Relaxed structures from a DFT study of interstitial Ag at the Te core of the 30° Shockley partial in CdTe (F-43m)

They can include metastable forms and reference structures, such as a clean host or a free molecule. Learned potentials proposed many of the starting structures, and made any amorphous part.

The defect in the dipole's cell (AgCd288Te288), relaxed in r2SCAN:
577
Lattice="24.8616 -22.7179 1.0841 23.4425 22.7179 -1.3517 0 0 18.5481" pbc="T T T"
Te 14.399 10.812 -0.654
Cd 33.172 11.844 -0.68
Te 30.512 10.872 -0.56
Te 19.813 7.056 -0.477
Te 27.887 7.079 -0.454
Cd 30.543 8.047 -0.533
Te 22.472 10.841 -0.485
Cd 17.082 11.757 -0.545
Cd 25.147 11.794 -0.492
Te 17.116 14.617 -0.547
Te 25.157 14.633 -0.471
Cd 19.806 15.555 -0.474
Cd 27.831 15.599 -0.522
Cd 27.963 4.248 -0.354
Cd 22.49 7.998 -0.443
Te 19.87 18.406 -0.394
Te 27.866 18.432 -0.44
Cd 22.561 19.374 -0.38
Te 30.876 -0.514 -0.125
Cd 17.441 0.379 -0.066
Cd 25.522 0.464 -0.132
Cd 33.488 0.51 -0.123
Te 20.351 -4.252 0.115
Cd 31.099 -3.354 0.113
Cd 23.014 -3.314 0.058
Te 36.614 -4.216 0.21
Te 33.911 -8.053 0.252
Cd 36.593 -7.098 0.332
Cd 15.042 -3.251 0.307
Cd 12.42 -7.167 0.556
Te 12.427 -4.374 0.572
Cd 39.324 -3.388 0.607
Te 9.727 -8.059 0.711
Cd 7.098 -3.298 0.817
Te 47.58 -0.498 0.85
Te 7.161 -0.466 0.928
Te 39.59 -0.509 0.902
Cd 44.933 0.47 0.911
Cd 4.537 0.508 1.058
Te 4.875 3.33 1.334
Cd 39.953 4.375 1.318
Cd 7.603 4.239 1.356
Te 39.93 7.178 1.399
Te 7.663 7.087 1.465
Cd 37.229 0.755 1.552
Te 37.253 3.512 1.634
Cd 10.387 7.942 1.607
Cd 34.538 8.119 1.62
Te 34.531 10.931 1.631
Te 13.138 3.189 1.66
Cd 13.062 11.785 1.653
Cd 15.807 4.182 1.817
Te 15.767 7.039 1.754
Te 31.901 7.109 1.783
Cd 18.448 7.982 1.835
Te 18.441 10.834 1.781
Te 26.493 10.853 1.826
Cd 21.123 11.776 1.831
Cd 29.162 11.806 1.764
Te 21.147 14.623 1.845
Te 29.15 14.635 1.792
Te 21.271 3.3 1.948
Cd 31.94 4.287 1.87
Te 23.859 7.073 1.881
Cd 26.528 8.018 1.862
Cd 23.828 15.579 1.853
Te 23.881 18.421 1.933
Cd 26.561 19.396 1.888
Te 29.313 3.287 1.971
Cd 23.939 4.237 1.978
Cd 13.607 0.365 2.058
Te 18.879 -0.489 2.239
Te 26.874 -0.495 2.196
Te 34.87 -0.506 2.207
Cd 21.52 0.476 2.181
Cd 29.524 0.461 2.179
Cd 24.396 -18.443 2.441
Te 24.376 -4.258 2.381
Te 32.49 -4.273 2.446
Cd 19.011 -3.312 2.441
Cd 27.049 -3.329 2.377
Te 21.713 -19.418 2.51
Te 24.47 -15.607 2.526
Cd 27.156 -14.659 2.505
Te 27.174 -11.817 2.527
Cd 29.861 -10.889 2.549
Te 21.779 -8.027 2.534
Te 29.847 -8.041 2.5
Cd 24.453 -7.092 2.484
Cd 35.181 -3.375 2.493
Cd 19.174 -14.614 2.616
Te 35.249 -11.903 2.647
Cd 21.821 -10.856 2.563
Cd 32.536 -7.133 2.558
Te 16.366 -4.286 2.596
Te 19.143 -11.795 2.655
Te 37.94 -8.062 2.663
Cd 16.414 -7.103 2.656
Cd 13.773 -10.876 2.832
Te 13.754 -8.063 2.883
Cd 40.636 -7.159 2.852
Te 40.692 -4.294 2.923
Cd 11.059 -3.446 2.856
Te 11.058 -0.636 2.877
Cd 8.378 -7.135 3.036
Cd 43.403 -3.368 3.011
Te 8.374 -4.316 3.117
Te 43.588 -0.518 3.22
Cd 8.508 0.527 3.219
Cd 40.975 0.513 3.226
Te 3.253 -0.479 3.388
Cd 0.604 0.483 3.447
Te 41.185 3.317 3.621
Te 8.965 3.302 3.689
Cd 38.591 8.11 3.731
Cd 11.736 4.091 3.931
Te 35.904 7.211 3.931
Cd 35.858 4.414 3.966
Te 11.717 6.975 3.951
Te 14.402 10.828 3.986
Cd 33.178 11.855 3.959
Cd 14.393 7.961 4.06
Cd 30.545 8.052 4.104
Te 30.517 10.879 4.078
Cd 17.087 11.766 4.094
Cd 25.155 11.802 4.147
Te 17.118 14.625 4.091
Cd 27.84 15.608 4.119
Te 17.225 3.283 4.178
Te 33.288 3.316 4.196
Te 19.826 7.07 4.163
Te 27.889 7.083 4.182
Cd 22.503 8.009 4.196
Te 22.48 10.851 4.152
Te 25.165 14.642 4.168
Cd 19.809 15.559 4.165
Te 19.872 18.409 4.244
Te 27.881 18.444 4.198
Te 25.309 3.295 4.307
Cd 19.898 4.226 4.256
Cd 27.963 4.251 4.282
Cd 22.564 19.374 4.26
Te 14.874 -0.499 4.545
Te 22.876 -0.483 4.506
Te 30.875 -0.512 4.513
Cd 17.517 0.46 4.536
Cd 25.529 0.467 4.503
Cd 33.487 0.51 4.515
Cd 28.405 -18.443 4.736
Te 28.417 -4.267 4.706
Cd 31.098 -3.352 4.749
Cd 23.026 -3.314 4.696
Te 25.711 -19.403 4.754
Cd 20.426 -18.432 4.836
Te 28.488 -15.602 4.823
Cd 23.15 -14.648 4.85
Cd 25.832 -10.874 4.843
Te 25.804 -8.035 4.805
Cd 28.484 -7.11 4.811
Te 20.364 -4.26 4.761
Te 36.615 -4.216 4.845
Te 20.469 -15.603 4.926
Cd 31.186 -14.675 4.858
Te 23.151 -11.814 4.879
Te 31.213 -11.825 4.87
Te 33.912 -8.057 4.884
Cd 20.435 -7.088 4.857
Cd 15.004 -3.31 4.89
Cd 17.803 -10.86 4.984
Cd 33.914 -10.924 4.951
Te 17.767 -8.039 4.971
Cd 36.594 -7.099 4.965
Te 15.125 -11.794 5.141
Cd 12.411 -7.115 5.209
Te 12.363 -4.297 5.24
Cd 39.324 -3.388 5.242
Te 9.729 -8.045 5.35
Cd 7.117 -3.303 5.454
Ag 11.134 -0.645 5.52
Te 39.59 -0.509 5.538
Te 47.578 -0.499 5.49
Cd 44.931 0.471 5.548
Te 7.255 -0.46 5.587
Cd 4.601 0.499 5.702
Te 4.888 3.327 5.965
Cd 7.603 4.256 5.995
Cd 39.954 4.375 5.955
Te 39.932 7.179 6.037
Te 7.662 7.102 6.098
Cd 37.23 0.757 6.188
Te 13.149 3.247 6.327
Te 37.253 3.513 6.271
Cd 10.38 7.967 6.251
Cd 34.539 8.127 6.258
Te 34.533 10.939 6.27
Cd 13.064 11.798 6.291
Te 15.775 7.055 6.398
Te 31.902 7.114 6.421
Te 18.447 10.845 6.419
Cd 29.171 11.821 6.401
Te 29.166 14.652 6.431
Cd 15.843 4.202 6.476
Cd 31.939 4.292 6.507
Te 23.87 7.08 6.519
Cd 18.458 7.995 6.473
Cd 26.538 8.028 6.5
Te 26.503 10.863 6.463
Cd 21.13 11.784 6.469
Te 21.153 14.63 6.483
Cd 23.834 15.585 6.491
Cd 26.572 19.402 6.531
Te 21.286 3.304 6.592
Te 29.313 3.29 6.608
Cd 23.954 4.244 6.617
Te 23.891 18.427 6.571
Te 26.872 -0.493 6.835
Te 34.871 -0.505 6.844
Cd 13.533 0.466 6.845
Cd 21.536 0.478 6.81
Cd 29.523 0.464 6.818
Te 18.888 -0.479 6.854
Te 24.381 -4.257 7.021
Cd 27.053 -3.327 7.016
Te 21.713 -19.418 7.146
Cd 24.396 -18.442 7.077
Cd 27.154 -14.655 7.14
Te 29.849 -8.039 7.135
Cd 24.457 -7.092 7.122
Te 32.491 -4.27 7.08
Cd 35.183 -3.374 7.128
Cd 19.007 -3.307 7.068
Te 24.469 -15.606 7.162
Te 27.175 -11.815 7.162
Cd 21.825 -10.856 7.203
Cd 29.862 -10.886 7.181
Te 21.783 -8.027 7.175
Cd 32.537 -7.13 7.188
Te 16.353 -4.271 7.204
Cd 19.176 -14.615 7.255
Te 35.248 -11.883 7.283
Te 19.147 -11.795 7.296
Te 37.941 -8.052 7.301
Cd 16.418 -7.093 7.286
Cd 13.772 -10.857 7.465
Te 13.752 -8.04 7.519
Cd 40.639 -7.153 7.49
Te 40.693 -4.288 7.561
Cd 43.405 -3.365 7.648
Cd 11.061 -3.342 7.594
Cd 8.393 -7.108 7.679
Te 8.393 -4.283 7.767
Te 43.588 -0.516 7.857
Cd 8.564 0.527 7.918
Cd 40.974 0.512 7.862
Te 3.271 -0.473 8.016
Cd 0.618 0.483 8.075
Te 11.147 -0.564 8.177
Te 8.962 3.328 8.324
Te 41.186 3.316 8.257
Cd 38.591 8.117 8.365
Cd 11.724 4.127 8.606
Cd 35.858 4.418 8.602
Te 11.715 7.006 8.588
Te 35.905 7.215 8.567
Te 14.405 10.841 8.623
Cd 33.179 11.863 8.598
Cd 14.395 7.977 8.703
Cd 30.547 8.058 8.743
Te 30.52 10.885 8.716
Cd 17.092 11.774 8.732
Te 17.121 14.631 8.728
Te 17.244 3.297 8.829
Te 33.288 3.318 8.832
Te 19.835 7.082 8.801
Te 27.891 7.086 8.821
Cd 22.513 8.016 8.834
Te 22.486 10.858 8.79
Cd 25.162 11.808 8.785
Te 25.172 14.647 8.806
Cd 19.812 15.563 8.802
Cd 27.847 15.613 8.759
Te 27.889 18.449 8.84
Te 25.312 3.297 8.948
Cd 19.918 4.241 8.9
Cd 27.966 4.255 8.92
Te 19.875 18.413 8.88
Cd 22.567 19.378 8.896
Te 14.97 -0.522 9.136
Te 22.866 -0.478 9.149
Te 30.876 -0.513 9.149
Cd 25.523 0.468 9.142
Cd 17.594 0.486 9.181
Cd 33.488 0.512 9.151
Te 28.421 -4.268 9.344
Cd 23.022 -3.31 9.331
Te 25.714 -19.402 9.388
Cd 28.408 -18.442 9.367
Te 25.808 -8.035 9.443
Cd 28.489 -7.111 9.449
Te 20.357 -4.251 9.391
Cd 31.102 -3.353 9.387
Cd 20.427 -18.433 9.474
Te 28.487 -15.601 9.455
Cd 31.18 -14.666 9.493
Cd 23.154 -14.649 9.488
Te 23.156 -11.814 9.517
Te 31.211 -11.817 9.505
Cd 25.836 -10.874 9.482
Te 33.911 -8.041 9.52
Cd 20.432 -7.081 9.492
Te 36.615 -4.212 9.483
Cd 15.016 -3.34 9.536
Te 20.473 -15.604 9.564
Cd 17.802 -10.851 9.618
Cd 33.907 -10.903 9.584
Te 17.764 -8.028 9.604
Cd 36.596 -7.094 9.604
Te 15.124 -11.786 9.771
Cd 12.416 -7.109 9.86
Te 12.38 -4.297 9.917
Cd 39.324 -3.385 9.88
Te 9.734 -8.036 9.989
Cd 7.121 -3.282 10.11
Te 47.585 -0.495 10.12
Te 39.588 -0.507 10.174
Te 7.228 -0.444 10.239
Cd 44.937 0.472 10.183
Cd 4.584 0.507 10.351
Te 4.877 3.336 10.603
Cd 7.59 4.267 10.633
Cd 39.954 4.374 10.589
Te 7.654 7.113 10.731
Te 39.933 7.177 10.667
Cd 37.227 0.757 10.824
Te 37.253 3.513 10.906
Cd 10.361 8.007 10.873
Cd 34.54 8.128 10.895
Te 34.534 10.94 10.907
Cd 13.068 11.801 10.934
Te 13.143 3.234 10.953
Te 15.775 7.061 11.034
Cd 29.175 11.831 11.04
Cd 15.816 4.208 11.111
Cd 31.94 4.292 11.143
Te 31.903 7.114 11.058
Cd 18.459 7.996 11.112
Cd 26.538 8.032 11.138
Te 18.448 10.847 11.057
Te 26.507 10.867 11.102
Cd 21.131 11.785 11.106
Te 21.153 14.631 11.12
Te 29.177 14.662 11.07
Cd 23.834 15.585 11.128
Te 21.287 3.305 11.237
Te 29.314 3.29 11.246
Te 23.869 7.082 11.16
Te 23.889 18.427 11.207
Cd 26.57 19.403 11.168
Cd 23.954 4.245 11.258
Cd 13.585 0.417 11.383
Te 18.878 -0.473 11.526
Te 26.873 -0.493 11.47
Te 34.869 -0.505 11.481
Cd 21.528 0.477 11.461
Cd 29.524 0.463 11.453
Cd 24.4 -18.443 11.714
Te 24.378 -4.256 11.655
Te 32.492 -4.271 11.72
Cd 19.011 -3.304 11.708
Cd 27.051 -3.328 11.651
Te 21.716 -19.417 11.784
Te 24.473 -15.606 11.801
Cd 27.16 -14.658 11.78
Te 27.177 -11.817 11.801
Cd 21.825 -10.855 11.837
Cd 29.865 -10.889 11.825
Te 21.783 -8.025 11.808
Te 29.85 -8.041 11.775
Cd 24.457 -7.091 11.757
Cd 32.538 -7.132 11.833
Cd 35.183 -3.374 11.767
Cd 19.176 -14.614 11.889
Te 35.243 -11.853 11.917
Te 19.147 -11.794 11.928
Te 37.942 -8.048 11.939
Cd 16.422 -7.086 11.929
Te 16.361 -4.267 11.856
Cd 13.774 -10.861 12.103
Cd 40.64 -7.151 12.129
Te 13.76 -8.046 12.159
Te 40.693 -4.287 12.198
Cd 8.404 -7.085 12.318
Cd 43.404 -3.364 12.284
Cd 11.105 -3.285 12.278
Te 8.431 -4.261 12.402
Te 43.586 -0.514 12.489
Cd 40.973 0.514 12.498
Cd 8.558 0.555 12.549
Te 11.167 -0.48 12.581
Te 3.261 -0.473 12.66
Cd 0.611 0.485 12.716
Te 41.185 3.318 12.894
Te 8.953 3.352 12.955
Cd 38.594 8.103 12.999
Cd 11.71 4.204 13.208
Cd 35.857 4.413 13.238
Te 11.702 7.06 13.204
Te 35.905 7.21 13.202
Cd 33.179 11.864 13.235
Cd 14.401 7.97 13.348
Te 14.407 10.837 13.263
Te 19.824 7.077 13.442
Cd 30.547 8.057 13.379
Te 22.48 10.853 13.427
Te 30.52 10.884 13.353
Cd 17.091 11.77 13.372
Cd 25.156 11.804 13.421
Te 17.12 14.628 13.366
Te 25.168 14.643 13.442
Cd 19.81 15.56 13.439
Cd 27.843 15.61 13.395
Te 17.228 3.295 13.456
Te 33.287 3.316 13.469
Cd 19.903 4.236 13.541
Te 27.891 7.085 13.458
Cd 22.503 8.012 13.473
Te 19.87 18.41 13.517
Te 27.887 18.444 13.473
Cd 22.561 19.375 13.531
Te 25.313 3.296 13.587
Cd 27.967 4.254 13.558
Te 14.914 -0.494 13.799
Te 22.874 -0.48 13.787
Te 30.874 -0.514 13.786
Cd 25.528 0.468 13.779
Cd 33.486 0.51 13.788
Cd 17.542 0.49 13.855
Te 25.713 -19.401 14.028
Cd 28.409 -18.441 14.014
Te 20.361 -4.254 14.026
Te 28.418 -4.268 13.981
Cd 31.099 -3.354 14.024
Cd 23.023 -3.312 13.968
Cd 20.426 -18.431 14.11
Te 28.491 -15.6 14.097
Cd 31.189 -14.674 14.144
Cd 23.152 -14.647 14.124
Te 31.213 -11.823 14.149
Cd 25.834 -10.874 14.119
Te 25.805 -8.035 14.08
Cd 20.434 -7.082 14.128
Cd 28.486 -7.112 14.087
Te 36.615 -4.213 14.121
Te 20.471 -15.602 14.2
Te 23.153 -11.813 14.154
Cd 33.911 -10.914 14.24
Te 17.769 -8.034 14.24
Te 33.912 -8.048 14.163
Cd 36.594 -7.095 14.243
Cd 15.019 -3.289 14.184
Cd 17.804 -10.854 14.254
Te 15.131 -11.802 14.4
Cd 12.412 -7.107 14.491
Cd 39.325 -3.386 14.518
Te 9.732 -8.037 14.627
Te 12.394 -4.297 14.568
Cd 7.123 -3.293 14.735
Te 39.591 -0.507 14.812
Te 47.57 -0.497 14.753
Cd 44.924 0.474 14.819
Te 7.237 -0.459 14.856
Cd 4.599 0.504 14.986
Cd 12.475 0.305 15.088
Te 4.882 3.331 15.243
Cd 39.954 4.374 15.229
Cd 7.606 4.245 15.294
Te 39.931 7.177 15.309
Te 7.663 7.095 15.381
Cd 37.229 0.755 15.462
Te 13.039 3.157 15.496
Te 37.253 3.511 15.543
Cd 34.538 8.12 15.53
Te 34.533 10.93 15.54
Cd 10.38 7.963 15.55
Cd 13.062 11.794 15.571
Cd 15.746 4.086 15.746
Te 15.74 6.974 15.668
Te 31.901 7.109 15.693
Cd 18.412 7.954 15.75
Te 18.431 10.813 15.693
Te 26.5 10.86 15.738
Cd 21.112 11.765 15.743
Cd 29.169 11.821 15.676
Te 29.168 14.65 15.705
Cd 31.939 4.288 15.78
Te 23.865 7.077 15.795
Cd 26.534 8.025 15.775
Te 21.142 14.615 15.756
Cd 23.823 15.575 15.763
Te 23.878 18.418 15.842
Cd 26.559 19.394 15.798
Te 21.28 3.3 15.871
Te 29.313 3.287 15.883
Cd 23.947 4.241 15.895
Te 26.872 -0.495 16.109
Te 34.87 -0.506 16.117
Cd 21.522 0.472 16.093
Cd 29.523 0.461 16.091
Te 18.88 -0.478 16.162
Te 24.376 -4.257 16.295
Cd 18.994 -3.307 16.334
Cd 27.049 -3.329 16.289
Te 21.712 -19.416 16.421
Cd 24.397 -18.442 16.352
Te 24.471 -15.606 16.437
Cd 27.157 -14.657 16.417
Te 27.175 -11.816 16.438
Te 21.778 -8.025 16.448
Te 29.848 -8.042 16.412
Cd 24.453 -7.092 16.395
Te 32.491 -4.272 16.357
Cd 35.182 -3.375 16.404
Cd 19.175 -14.614 16.527
Cd 21.822 -10.854 16.475
Cd 29.864 -10.89 16.463
Cd 32.537 -7.132 16.471
Te 16.354 -4.269 16.498
Te 35.246 -11.885 16.566
Te 19.144 -11.794 16.568
Te 37.94 -8.054 16.577
Cd 16.421 -7.079 16.558
Cd 13.778 -10.885 16.729
Te 13.769 -8.076 16.772
Cd 40.637 -7.155 16.766
Te 40.692 -4.29 16.835
Cd 43.403 -3.366 16.922
Cd 11.066 -3.25 16.881
Cd 8.394 -7.095 16.957
Te 8.41 -4.278 17.04
Te 43.588 -0.516 17.131
Cd 40.974 0.513 17.139
Cd 8.634 0.403 17.181
Te 3.237 -0.48 17.275
Cd 0.593 0.486 17.345
Te 11.224 -0.525 17.394
Te 41.184 3.317 17.532
Te 8.932 3.256 17.605
Cd 38.591 8.109 17.64
Cd 11.692 4.029 17.826
Te 35.904 7.21 17.84
Cd 35.858 4.413 17.875
Te 11.714 6.936 17.857
Cd 14.381 7.942 17.965
Te 17.202 3.233 18.087
Te 33.288 3.315 18.106
Te 25.309 3.292 18.222
Cd 19.859 4.209 18.162
Te 14.846 -0.542 18.302
Te 22.868 -0.483 18.424
Cd 28.407 -18.443 18.647
Te 28.418 -4.269 18.617
Te 25.71 -19.402 18.665
Cd 20.425 -18.432 18.748
Te 28.488 -15.601 18.734
Te 25.804 -8.036 18.716
Cd 28.485 -7.112 18.723
Te 20.47 -15.603 18.838
Cd 31.187 -14.677 18.778
Cd 23.151 -14.648 18.761
Te 23.152 -11.814 18.79
Te 31.212 -11.826 18.786
Cd 25.833 -10.875 18.756
Cd 20.427 -7.078 18.767
Cd 17.799 -10.852 18.892
Cd 33.911 -10.918 18.874
Te 17.761 -8.031 18.877
Te 15.124 -11.796 19.047
